Simulation summary

crystal  symmetry  functional  largest sphere-integrated spin magnetic moment [μB]  energy of the lowest competing magnetic order relative to the lowest altermagnetic order [meV per magnetic atom]
monoclinic Na₂NiOsO₆  P2₁/c  r²SCAN+U  1.68  -28